AM05 gives Au-site Mg (Mg<sub>Au</sub>) in Cu<sub>2</sub>AuSbS<sub>4</sub> in #121 (substituted fraction x = 1/4) (remark: doubtful: it includes the strain energy of another functional's geometry) a ΔE<sub>sub</sub> of -2.77 eV.
r2SCAN gives Mn-site vanadium in quadruple perovskite Mn<sub>4</sub>Cu<sub>3</sub>EuO<sub>12</sub> (substituted fraction x = 1/8) (remark: not the ground state; doubtful) a ΔE<sub>sub</sub> of -2.08 eV.
LDA predicts that Si-site As (As<sub>Si</sub>) in zircon-type ZrSiO<sub>4</sub> (substituted fraction x = 1/6) (remark: doubtful: it includes the strain energy of another functional's geometry) has a ΔE<sub>sub</sub> of 7.85 eV.
HSE06 gives Si-site Sb (Sb<sub>Si</sub>) (site 1 of 3) in breyite (CaSiO<sub>3</sub>) in #2 (substituted fraction x = 1/6) a ΔE<sub>sub</sub> of 7.05 eV.
r2SCAN+D3(BJ)-ATM predicts that S-site Br (Br<sub>S</sub>) (site 2 of 3) in wurtzite-stannite CdCu<sub>2</sub>GeS<sub>4</sub> in #31 (substituted fraction x = 1/16) has a ΔE<sub>sub</sub> of 1.12 eV.
r2SCAN+SOC gives Ga-site Zn (Zn<sub>Ga</sub>) in GaPtRh<sub>2</sub>Sc<sub>4</sub> in #166 (substituted fraction x = 1/4) (remark: doubtful: it includes the strain energy of another functional's geometry) a ΔE<sub>sub</sub> of 0.39 eV.
PBEsol gives Se-site Cl (Cl<sub>Se</sub>) (site 4 of 4) in Pb<sub>4</sub>Mg<sub>3</sub>S<sub>3</sub>Se<sub>4</sub> in #8 (substituted fraction x = 1/12) a ΔE<sub>sub</sub> of -0.42 eV.
LDA predicts that O substituting for B (site 1 of 3) in YB4 in P4/mbm (1 in 32) (remark: doubtful: it includes the strain energy of another functional's geometry) has a ΔE<sub>sub</sub> of 0.80 eV.
PBEsol gives P-site Ge (Ge<sub>P</sub>) (site 2 of 2) in B<sub>2</sub>PSb in #160 (substituted fraction x = 1/18) (remark: doubtful) a ΔE<sub>sub</sub> of 0.63 eV.
PBEsol predicts that Pt-site Co (Co<sub>Pt</sub>) in PtRuHfSi<sub>2</sub> in #119 (substituted fraction x = 1/5) has a ΔE<sub>sub</sub> of 0.09 eV.
TM predicts that Sn-site Pb (Pb<sub>Sn</sub>) in SnAg<sub>2</sub>Mg in #123 (substituted fraction x = 1/8) (remark: doubtful: it includes the strain energy of another functional's geometry) has a ΔE<sub>sub</sub> of 0.57 eV.
HSE06 gives Sb-site As (As<sub>Sb</sub>) (next to 3 Ca, 1 Hf and 2 Zr) in ZrHfCa<sub>2</sub>Sb<sub>4</sub> in #10 (substituted fraction x = 1/16) a ΔE<sub>sub</sub> of -0.64 eV.
HSE06 gives Ga-site Hg (Hg<sub>Ga</sub>) (5-fold site) in Ga<sub>4</sub>Au<sub>7</sub>Y<sub>3</sub> in #2 (substituted fraction x = 1/8) a ΔE<sub>sub</sub> of 0.92 eV.
WC predicts that Cu-site Hf (Hf<sub>Cu</sub>) in MoCuO<sub>4</sub>-III (substituted fraction x = 1/4) (remark: not the ground state; doubtful: it includes the strain energy of another functional's geometry) has a ΔE<sub>sub</sub> of -9.34 eV.
r2SCAN+D3(BJ)-ATM gives N-site C (C<sub>N</sub>) in TiHfN in #156 (substituted fraction x = 1/9) a ΔE<sub>sub</sub> of 1.96 eV.
PBEsol gives Ge-site Al (Al<sub>Ge</sub>) (next to 4 Co) in Co<sub>3</sub>RuSr<sub>2</sub>Ge<sub>4</sub> in #21 (substituted fraction x = 1/12) (remark: doubtful: it relaxed to a cell whose proportions differ from the given one's by over 8%) a ΔE<sub>sub</sub> of 0.70 eV.
HSE06 predicts that N-site Cl (Cl<sub>N</sub>) (site 2 of 7) in TiZr<sub>5</sub>HfN<sub>7</sub> in #8 (substituted fraction x = 1/21) (remark: doubtful: it includes the strain energy of another functional's geometry) has a ΔE<sub>sub</sub> of 2.96 eV.
PBEsol gives S-site Sb (Sb<sub>S</sub>) in Cu<sub>3</sub>AsS<sub>4</sub> in #215 (substituted fraction x = 1/16) a ΔE<sub>sub</sub> of 1.27 eV.
PET-OMat-S (machine-learned potential) gives vanadium-site W (W<sub>V</sub>) in MoVTa<sub>2</sub>C<sub>2</sub> in #156 (substituted fraction x = 1/4) a ΔE<sub>sub</sub> of 0.42 eV.
r2SCAN+rVV10 gives Zn-site In (In<sub>Zn</sub>) in ZnBeSi<sub>2</sub>P<sub>4</sub> in #82 (substituted fraction x = 1/5) (remark: doubtful: it includes the strain energy of another functional's geometry) a ΔE<sub>sub</sub> of 1.53 eV.
mBEEF gives N-site O (O<sub>N</sub>) (site 1 of 5) in Al<sub>3</sub>Ga<sub>3</sub>N<sub>5</sub>P in #8 (substituted fraction x = 1/15) (remark: doubtful: it includes the strain energy of another functional's geometry) a ΔE<sub>sub</sub> of -0.86 eV.
optPBE-vdW gives Ag-site In (In<sub>Ag</sub>) in Ag<sub>3</sub>Pt in #221 (substituted fraction x = 1/24) (remark: doubtful: it includes the strain energy of another functional's geometry) a ΔE<sub>sub</sub> of -0.95 eV.
r2SCAN gives Al substituting for Ge in ScGe in C2/c (1 in 14) a ΔE<sub>sub</sub> of 0.73 eV.
PET-OMat-S (machine-learned potential) predicts that In substituting for Zn (site 2 of 2) in CdZn3Se4 in Pmm2 (1 in 12) has a ΔE<sub>sub</sub> of 0.84 eV.
PET-OMat-S (machine-learned potential) predicts that Ga substituting for Al (site 1 of 5) in InAl5P4Sb2 in P3m1 (1 in 15) has a ΔE<sub>sub</sub> of 0.42 eV.
PET-OMAD-S (machine-learned potential) predicts that Sn-site In (In<sub>Sn</sub>) in Zr<sub>5</sub>BSn<sub>3</sub> in #193 (substituted fraction x = 1/12) has a ΔE<sub>sub</sub> of 0.85 eV.
HSE06 predicts that Cl substituting for O in corundum-type V2O3 in R-3c (1 in 24) (remark: doubtful: it includes the strain energy of another functional's geometry) has a ΔE<sub>sub</sub> of 4.66 eV.
HSE06 predicts that Ba-site Y (Y<sub>Ba</sub>) in BaLiAs in #187 (substituted fraction x = 1/8) (remark: doubtful: it includes the strain energy of another functional's geometry) has a ΔE<sub>sub</sub> of 0.75 eV.
BEEF-vdW gives Br-site Te (Te<sub>Br</sub>) in H<sub>6</sub>AlO<sub>4</sub>Br in #15 (substituted fraction x = 1/4) (remark: doubtful: it includes the strain energy of another functional's geometry) a ΔE<sub>sub</sub> of 3.03 eV.
r2SCAN predicts that Co-site Pd (Pd<sub>Co</sub>) in Sn<sub>3</sub>CoFe<sub>2</sub> in #65 (substituted fraction x = 1/6) has a ΔE<sub>sub</sub> of -0.55 eV.
PBEsol gives Co-site Cu (Cu<sub>Co</sub>) (next to 4 Al, 4 Co and 4 Ta) in Al<sub>3</sub>Co<sub>3</sub>Ta<sub>2</sub> in #115 (substituted fraction x = 1/12) (remark: doubtful) a ΔE<sub>sub</sub> of 0.23 eV.
PET-OMat-S+D3(BJ) (machine-learned potential) predicts that Se-site Bi (Bi<sub>Se</sub>) (site 6 of 7) in Sn<sub>3</sub>GeSSe<sub>7</sub> in #156 (substituted fraction x = 1/21) has a ΔE<sub>sub</sub> of 1.01 eV.